Relaxed structures from a DFT study of Al at the coincidence interface of Ir(111) with N-terminated WC-type TaN(0001)

They can include metastable forms and reference structures, such as a clean host or a free molecule. Learned potentials proposed many of the starting structures, and made any amorphous part.

A slab (AlIr93N52Ta39), relaxed in r2SCAN with the first 42 atoms held:
185
Lattice="10.8748 0 0 -5.4374 9.4178 0 0 0 33.91" pbc="T T F"
Ta 2.518 2.429 13.333
Ta 5.437 3.144 13.303
Ta 8.373 3.817 13.319
Ta 0.431 4.548 13.342
Ta 3.359 5.335 13.327
Ta 6.307 6.026 13.291
Ta -1.634 6.714 13.327
Ta -3.7 8.926 13.334
Ta 4.614 0.254 13.359
Ta 7.546 0.942 13.377
Ta -0.363 1.655 13.379
Ta 1.271 7.481 13.382
Ta 4.24 8.224 13.37
N 5.052 4.891 14.431
N -2.933 5.482 14.431
N 1.413 1.151 14.546
N 4.171 2.059 14.496
N 7.041 2.669 14.458
N -0.926 3.288 14.507
N 2.119 4.188 14.505
N -0.013 6.172 14.508
N 3.01 7.044 14.493
N 6.004 7.678 14.458
N -2.02 8.349 14.47
N 9.274 0.473 14.604
N 0.789 9.212 14.569
Ir 5.238 0.463 16.293
Ir -0.283 5.341 16.341
Ir 3.671 7.456 16.347
Ir 2.227 0.54 16.417
Ir 7.886 0.484 16.431
Ir 10.448 0.524 16.398
Ir 3.841 2.701 16.404
Ir 6.597 2.845 16.402
Ir -1.568 2.986 16.433
Ir 2.414 5.045 16.368
Ir 5.122 5.132 16.416
Ir -3.023 5.276 16.419
Ir 6.372 7.576 16.43
Ir -1.763 7.695 16.357
Ir 1.035 7.58 16.478
Ir 1.052 2.857 16.555
Al 2.534 8.689 5.452
N 9.119 0.375 6.394
N 2.92 7.142 6.388
N 1.004 9.126 6.392
N 1.258 1.19 6.513
N 4.237 1.917 6.501
N 7.118 2.644 6.521
N -0.847 3.324 6.494
N 2.123 4.121 6.506
N 5.025 4.884 6.473
N -2.902 5.541 6.497
N 0.039 6.253 6.528
N 5.886 7.739 6.52
N -2.001 8.431 6.491
Ta 4.666 0.236 7.526
Ta -0.415 1.636 7.534
Ta 2.535 2.396 7.497
Ta 5.425 3.177 7.461
Ta 8.402 3.856 7.501
Ta 0.431 4.524 7.484
Ta 3.343 5.344 7.514
Ta 6.303 6.021 7.489
Ta -1.656 6.751 7.5
Ta -3.686 8.934 7.483
Ta 7.527 1.054 7.596
Ta 1.211 7.408 7.595
Ta 4.304 8.18 7.593
N 9.246 0.483 9.073
N 1.274 1.208 9.099
N 4.189 1.905 9.089
N 7.149 2.639 9.116
N -0.793 3.364 9.089
N 2.122 4.093 9.09
N 5.032 4.804 9.067
N -2.897 5.54 9.083
N 0.023 6.275 9.121
N 2.952 6.976 9.064
N 5.881 7.715 9.112
N -2.072 8.454 9.086
N 0.843 9.175 9.07
Ta 5.457 3.122 10.441
Ta 3.366 5.3 10.449
Ta 6.298 6.023 10.442
Ta 4.62 0.234 10.463
Ta 7.558 0.951 10.482
Ta -0.385 1.679 10.475
Ta 2.531 2.406 10.46
Ta 8.396 3.845 10.456
Ta 0.445 4.575 10.462
Ta -1.647 6.752 10.457
Ta 1.279 7.479 10.481
Ta 4.208 8.2 10.475
Ta -3.738 8.929 10.459
N 5.032 4.826 11.83
N -2.899 5.535 11.835
N 9.237 0.465 11.906
N 1.286 1.196 11.873
N 4.204 1.927 11.863
N 7.131 2.625 11.857
N -0.813 3.351 11.869
N 2.103 4.106 11.861
N 0.027 6.266 11.88
N 2.943 7.002 11.879
N 5.889 7.721 11.854
N -2.052 8.449 11.86
N 0.861 9.168 11.908
Ir 2.422 2.053 18.637
Ir 5.156 2.052 18.586
Ir 7.867 2.094 18.605
Ir 1.047 4.442 18.623
Ir 3.783 4.391 18.592
Ir 6.495 4.429 18.581
Ir -1.67 4.474 18.61
Ir 2.4 6.744 18.591
Ir -3.052 6.804 18.591
Ir -0.338 6.805 18.605
Ir 5.099 6.753 18.591
Ir -4.44 9.128 18.623
Ir -1.695 9.149 18.572
Ir 1.053 9.142 18.603
Ir 3.757 9.119 18.612
Ir -0.323 2.085 18.655
Ir 1.047 1.29 20.845
Ir 3.768 1.276 20.81
Ir 6.478 1.279 20.814
Ir 9.192 1.284 20.831
Ir 2.411 3.634 20.812
Ir 5.129 3.634 20.814
Ir 7.839 3.643 20.814
Ir -0.313 3.659 20.834
Ir -1.681 6.007 20.829
Ir 1.047 5.995 20.83
Ir 3.757 5.986 20.813
Ir 6.476 5.994 20.813
Ir -3.034 8.349 20.826
Ir 2.395 8.346 20.81
Ir 5.104 8.343 20.826
Ir -0.316 8.352 20.833
Ir 5.128 0.495 23.044
Ir 7.84 0.494 23.044
Ir 3.766 2.859 23.042
Ir 6.48 2.858 23.043
Ir 2.391 5.215 23.045
Ir 5.12 5.202 23.04
Ir 7.839 5.215 23.044
Ir 3.76 7.558 23.035
Ir 6.482 7.558 23.05
Ir 2.412 0.511 23.056
Ir 10.557 0.495 23.068
Ir 1.052 2.859 23.061
Ir 9.195 2.855 23.054
Ir -0.316 5.207 23.06
Ir -1.683 7.577 23.063
Ir 1.038 7.566 23.068
Ir -0.303 2.072 25.234
Ir 7.815 2.061 25.238
Ir -1.663 4.434 25.235
Ir -3.019 6.79 25.241
Ir 5.102 6.761 25.236
Ir -4.384 9.145 25.233
Ir 3.756 9.127 25.225
Ir 2.421 2.08 25.253
Ir 5.121 2.074 25.272
Ir 3.764 4.424 25.27
Ir 6.447 4.406 25.276
Ir 1.036 4.47 25.287
Ir -0.317 6.783 25.293
Ir 2.347 6.776 25.285
Ir -1.639 9.113 25.291
Ir 1.01 9.091 25.295
Ir 1.072 1.305 27.417
Ir 3.796 1.291 27.379
Ir 6.44 1.277 27.384
Ir 9.204 1.297 27.415
Ir -0.35 3.606 27.392
Ir 7.853 3.604 27.386
Ir 2.423 3.672 27.376
Ir -1.808 5.92 27.381
Ir 3.734 5.959 27.381
Ir 6.455 6.025 27.386
Ir -3.085 8.337 27.395
Ir 5.13 8.347 27.414
Ir 2.515 8.414 27.384

A slab (AlIr92N52Ta39), relaxed in r2SCAN with the first 42 atoms held:
184
Lattice="10.8748 0 0 -5.4374 9.4178 0 0 0 33.91" pbc="T T F"
Ta 2.518 2.429 13.333
Ta 5.437 3.144 13.303
Ta 8.373 3.817 13.319
Ta 0.431 4.548 13.342
Ta 3.359 5.335 13.327
Ta 6.307 6.026 13.291
Ta -1.634 6.714 13.327
Ta -3.7 8.926 13.334
Ta 4.614 0.254 13.359
Ta 7.546 0.942 13.377
Ta -0.363 1.655 13.379
Ta 1.271 7.481 13.382
Ta 4.24 8.224 13.37
N 5.052 4.891 14.431
N -2.933 5.482 14.431
N 1.413 1.151 14.546
N 4.171 2.059 14.496
N 7.041 2.669 14.458
N -0.926 3.288 14.507
N 2.119 4.188 14.505
N -0.013 6.172 14.508
N 3.01 7.044 14.493
N 6.004 7.678 14.458
N -2.02 8.349 14.47
N 9.274 0.473 14.604
N 0.789 9.212 14.569
Ir 5.238 0.463 16.293
Ir -0.283 5.341 16.341
Ir 3.671 7.456 16.347
Ir 2.227 0.54 16.417
Ir 7.886 0.484 16.431
Ir 10.448 0.524 16.398
Ir 3.841 2.701 16.404
Ir 6.597 2.845 16.402
Ir -1.568 2.986 16.433
Ir 2.414 5.045 16.368
Ir 5.122 5.132 16.416
Ir -3.023 5.276 16.419
Ir 6.372 7.576 16.43
Ir -1.763 7.695 16.357
Ir 1.035 7.58 16.478
Ir 1.052 2.857 16.555
N 9.226 0.483 6.527
N 1.279 1.205 6.517
N 4.205 1.928 6.51
N 7.135 2.653 6.512
N -0.811 3.378 6.517
N 2.118 4.103 6.511
N 5.044 4.825 6.499
N -2.903 5.549 6.502
N 0.025 6.276 6.518
N 2.954 7.001 6.521
N 5.879 7.722 6.51
N -2.07 8.447 6.513
N 0.858 9.174 6.527
Ta 4.619 0.231 7.511
Ta 7.551 0.957 7.52
Ta -0.394 1.684 7.52
Ta 2.531 2.405 7.506
Ta 5.458 3.126 7.494
Ta 8.393 3.853 7.498
Ta 0.45 4.579 7.508
Ta 3.373 5.303 7.5
Ta 6.297 6.027 7.487
Ta -1.647 6.752 7.499
Ta 1.284 7.479 7.519
Ta 4.206 8.209 7.517
Ta -3.747 8.929 7.505
N 9.227 0.471 9.109
N 1.276 1.196 9.098
N 4.204 1.915 9.089
N 7.136 2.631 9.09
N -0.809 3.36 9.096
N 2.111 4.094 9.09
N 5.038 4.82 9.076
N -2.897 5.538 9.078
N 0.032 6.267 9.096
N 2.949 7.003 9.101
N 5.878 7.726 9.088
N -2.06 8.442 9.091
N 0.866 9.162 9.107
Ta 5.459 3.126 10.446
Ta 6.299 6.028 10.439
Ta 4.627 0.231 10.468
Ta 7.555 0.95 10.481
Ta -0.391 1.675 10.481
Ta 2.531 2.406 10.463
Ta 8.392 3.844 10.452
Ta 0.442 4.574 10.465
Ta 3.365 5.307 10.454
Ta -1.644 6.749 10.454
Ta 1.28 7.476 10.481
Ta 4.209 8.203 10.474
Ta -3.735 8.926 10.46
N 5.034 4.828 11.832
N -2.899 5.535 11.835
N 9.237 0.465 11.908
N 1.288 1.196 11.873
N 4.203 1.928 11.864
N 7.131 2.625 11.857
N -0.815 3.352 11.87
N 2.103 4.104 11.861
N 0.027 6.265 11.88
N 2.942 7.003 11.881
N 5.889 7.721 11.853
N -2.052 8.447 11.861
N 0.861 9.167 11.909
Ir 5.16 2.05 18.59
Ir -0.324 2.085 18.65
Ir 2.416 2.051 18.643
Ir 7.869 2.094 18.603
Ir 1.044 4.444 18.622
Ir 3.783 4.397 18.596
Ir 6.496 4.429 18.581
Ir -1.671 4.475 18.61
Ir 2.399 6.745 18.588
Ir -3.051 6.804 18.591
Ir -0.338 6.806 18.603
Ir 5.1 6.755 18.588
Ir -4.44 9.126 18.619
Ir -1.695 9.148 18.571
Ir 1.052 9.142 18.6
Ir 3.755 9.118 18.616
Ir 1.05 1.292 20.837
Ir 3.77 1.278 20.807
Ir 6.477 1.282 20.804
Ir 9.191 1.281 20.835
Ir 2.413 3.635 20.809
Ir 5.13 3.635 20.811
Ir 7.841 3.641 20.814
Ir -0.313 3.658 20.833
Ir -1.68 6.008 20.829
Ir 1.05 5.996 20.827
Ir 3.759 5.984 20.803
Ir 6.475 5.996 20.812
Ir -3.036 8.35 20.825
Ir 2.399 8.35 20.818
Ir 5.1 8.344 20.831
Ir -0.314 8.354 20.831
Ir 5.128 0.498 23.035
Ir 3.766 2.859 23.038
Ir 6.483 2.858 23.041
Ir 2.393 5.214 23.036
Ir 5.122 5.205 23.038
Ir 7.838 5.214 23.044
Ir 2.412 0.512 23.055
Ir 7.843 0.49 23.068
Ir 10.565 0.499 23.064
Ir 9.197 2.845 23.055
Ir 1.053 2.857 23.06
Ir -0.313 5.207 23.057
Ir -1.681 7.58 23.061
Ir 1.047 7.572 23.066
Ir 3.759 7.559 23.053
Ir 6.476 7.565 23.051
Ir -0.304 2.072 25.24
Ir 2.423 2.082 25.248
Ir 7.818 2.071 25.241
Ir -1.659 4.435 25.232
Ir -3.017 6.795 25.238
Ir 5.108 6.761 25.237
Ir -4.384 9.145 25.24
Al 3.799 9.154 25.229
Ir 5.122 2.074 25.254
Ir 3.765 4.427 25.253
Ir 6.452 4.409 25.271
Ir 1.043 4.478 25.281
Ir -0.312 6.786 25.29
Ir 2.355 6.765 25.284
Ir -1.628 9.114 25.288
Ir 1.005 9.104 25.293
Ir 2.544 8.432 27.299
Ir 1.072 1.303 27.412
Ir 3.808 1.303 27.372
Ir 6.449 1.285 27.374
Ir 9.216 1.296 27.393
Ir -0.329 3.624 27.387
Ir 7.86 3.616 27.382
Ir 2.436 3.677 27.369
Ir -1.8 5.927 27.374
Ir 3.744 5.965 27.37
Ir 6.465 6.027 27.381
Ir -3.06 8.348 27.391
Ir 5.135 8.359 27.39

A slab (AlIr92N52Ta39), relaxed in r2SCAN with the first 42 atoms held:
184
Lattice="10.8748 0 0 -5.4374 9.4178 0 0 0 33.91" pbc="T T F"
Ta 2.518 2.429 13.333
Ta 5.437 3.144 13.303
Ta 8.373 3.817 13.319
Ta 0.431 4.548 13.342
Ta 3.359 5.335 13.327
Ta 6.307 6.026 13.291
Ta -1.634 6.714 13.327
Ta -3.7 8.926 13.334
Ta 4.614 0.254 13.359
Ta 7.546 0.942 13.377
Ta -0.363 1.655 13.379
Ta 1.271 7.481 13.382
Ta 4.24 8.224 13.37
N 5.052 4.891 14.431
N -2.933 5.482 14.431
N 1.413 1.151 14.546
N 4.171 2.059 14.496
N 7.041 2.669 14.458
N -0.926 3.288 14.507
N 2.119 4.188 14.505
N -0.013 6.172 14.508
N 3.01 7.044 14.493
N 6.004 7.678 14.458
N -2.02 8.349 14.47
N 9.274 0.473 14.604
N 0.789 9.212 14.569
Ir 5.238 0.463 16.293
Ir -0.283 5.341 16.341
Ir 3.671 7.456 16.347
Ir 2.227 0.54 16.417
Ir 7.886 0.484 16.431
Ir 10.448 0.524 16.398
Ir 3.841 2.701 16.404
Ir 6.597 2.845 16.402
Ir -1.568 2.986 16.433
Ir 2.414 5.045 16.368
Ir 5.122 5.132 16.416
Ir -3.023 5.276 16.419
Ir 6.372 7.576 16.43
Ir -1.763 7.695 16.357
Ir 1.035 7.58 16.478
Ir 1.052 2.857 16.555
N 9.226 0.482 6.527
N 1.279 1.205 6.517
N 4.205 1.928 6.509
N 7.135 2.653 6.511
N -0.811 3.378 6.516
N 2.118 4.103 6.51
N 5.044 4.825 6.499
N -2.903 5.549 6.502
N 0.025 6.276 6.518
N 2.954 7.001 6.521
N 5.879 7.722 6.51
N -2.07 8.446 6.513
N 0.858 9.174 6.527
Ta 4.619 0.231 7.51
Ta 7.551 0.958 7.519
Ta -0.394 1.684 7.519
Ta 2.531 2.405 7.506
Ta 5.458 3.126 7.493
Ta 8.393 3.853 7.498
Ta 0.45 4.578 7.508
Ta 3.373 5.303 7.499
Ta 6.297 6.027 7.486
Ta -1.646 6.752 7.499
Ta 1.283 7.479 7.519
Ta 4.206 8.208 7.516
Ta -3.746 8.929 7.505
N 9.227 0.471 9.108
N 1.277 1.196 9.098
N 4.204 1.915 9.088
N 7.136 2.632 9.089
N -0.808 3.36 9.096
N 2.111 4.095 9.09
N 5.038 4.82 9.075
N -2.897 5.538 9.078
N 0.032 6.268 9.096
N 2.949 7.003 9.1
N 5.878 7.726 9.087
N -2.06 8.442 9.091
N 0.866 9.162 9.107
Ta 5.459 3.126 10.446
Ta 6.299 6.028 10.439
Ta 4.627 0.231 10.468
Ta 7.555 0.95 10.48
Ta -0.391 1.675 10.481
Ta 2.531 2.406 10.462
Ta 8.392 3.844 10.452
Ta 0.442 4.574 10.464
Ta 3.365 5.307 10.454
Ta -1.644 6.749 10.454
Ta 1.28 7.477 10.481
Ta 4.209 8.203 10.474
Ta -3.735 8.926 10.46
N 5.034 4.829 11.832
N -2.899 5.535 11.834
N 9.237 0.465 11.908
N 1.288 1.196 11.873
N 4.203 1.928 11.863
N 7.131 2.625 11.857
N -0.815 3.352 11.87
N 2.103 4.104 11.86
N 0.028 6.265 11.88
N 2.942 7.003 11.88
N 5.889 7.721 11.853
N -2.052 8.447 11.861
N 0.861 9.168 11.909
Ir 2.424 2.054 18.637
Ir 5.157 2.052 18.585
Ir 7.866 2.095 18.607
Ir 1.049 4.444 18.624
Ir 3.785 4.391 18.591
Ir 6.497 4.43 18.583
Ir -1.669 4.476 18.617
Ir 2.4 6.745 18.592
Ir -3.053 6.803 18.59
Ir -0.339 6.804 18.603
Ir 5.099 6.753 18.591
Ir -4.44 9.129 18.62
Ir 1.052 9.144 18.602
Ir 3.757 9.12 18.611
Ir -1.695 9.15 18.573
Ir -0.325 2.088 18.652
Ir 1.049 1.289 20.84
Ir 3.769 1.279 20.816
Ir 6.477 1.278 20.812
Ir 9.193 1.284 20.829
Ir 2.413 3.636 20.811
Ir 5.126 3.634 20.814
Ir 7.835 3.641 20.823
Ir -0.31 3.661 20.836
Ir -1.683 6.013 20.833
Ir 1.047 5.998 20.83
Ir 3.758 5.988 20.812
Ir 6.473 5.996 20.813
Ir 2.395 8.348 20.808
Ir 5.104 8.345 20.824
Ir -3.036 8.354 20.823
Ir -0.316 8.357 20.828
Ir 7.837 0.496 23.046
Ir 1.04 2.871 23.037
Ir 6.486 2.86 23.034
Ir 2.395 5.217 23.041
Ir 5.122 5.201 23.041
Ir 7.836 5.215 23.049
Ir -1.683 7.566 23.041
Ir 3.761 7.561 23.034
Ir 6.485 7.561 23.048
Ir 2.412 0.519 23.062
Ir 5.125 0.494 23.052
Ir 10.561 0.498 23.064
Ir 3.768 2.86 23.053
Ir 9.194 2.853 23.056
Ir -0.315 5.212 23.064
Ir 1.034 7.569 23.065
Ir -0.288 2.08 25.221
Ir 7.814 2.067 25.232
Ir -1.659 4.442 25.233
Ir -3.011 6.802 25.239
Ir 5.106 6.756 25.234
Ir 3.762 9.13 25.217
Ir -4.372 9.154 25.236
Ir 2.435 2.092 25.266
Ir 5.128 2.051 25.282
Ir 3.771 4.421 25.28
Ir 6.447 4.401 25.284
Ir 1.046 4.464 25.272
Ir -0.321 6.789 25.294
Ir 2.349 6.783 25.276
Ir -1.66 9.126 25.294
Ir 0.995 9.094 25.308
Ir 1.046 1.29 27.412
Al 3.755 1.313 27.409
Ir 6.563 1.278 27.39
Ir 9.242 1.302 27.416
Ir -0.334 3.607 27.385
Ir 7.867 3.611 27.387
Ir 2.361 3.757 27.386
Ir -1.812 5.927 27.381
Ir 3.728 5.981 27.38
Ir 6.448 6.02 27.389
Ir -3.116 8.315 27.393
Ir 5.134 8.35 27.417
Ir 2.524 8.412 27.377
